Computed values

| formula | space group | functional | shear modulus of elasticity [GPa] | modulus of elasticity in tension [GPa] |
|---|---|---|---|---|
| AlSiC₂ | P3̄m1, No. 164 | r²SCAN | 158 | 374 |
| LiSr₃AlSb₂Se₂ | P2/m, No. 10 | r²SCAN | 29 | 70 |
| Pb₅Cd₃S₈ | R3̄m, No. 166 | r2SCAN+rVV10 | 29 | 76 |
| Hf₄TaIr₂Cu₃Al₂Sn₃ | C2, No. 5 | r²SCAN | 75 | 190 |
| RuGe | Pm3̄m, No. 221 | r²SCAN | 75 | 204 |
| Ba₂InVO₆ | Fm3̄m, No. 225 | r²SCAN | 90 | 228 |
| ZrZn₃ | Pm3̄m, No. 221 | r²SCAN | 44.2 | 117 |
| Ta₂BC | Cmcm, No. 63 | r²SCAN | 179 | 449 |
| Lu₂TiTa₂Si₄ | P4₁, No. 76 | r²SCAN | 104 | 254 |
| LiCu₄Mg₉BeAl₅Te₂₀ | I4̄, No. 82 | r2SCAN+rVV10 | 18 | 48 |
| MgCuGa2 | P4/mmm | r²SCAN | 21 | 57 |
| MgIn₄Te₄ | P3̄m1, No. 164 | r2SCAN+rVV10 | 21 | 55 |
| NbIr₃Au₂ | P3̄m1, No. 164 | r²SCAN | 87 | 234 |
| CsNbTeO6 | Imma | PBEsol | 86 | 208 |
| BaPd3O4 | Pm-3n | r²SCAN | 72 | 187 |
| LiCuCdSiSe4 | Pc | r2SCAN+rVV10 | 19 | 51 |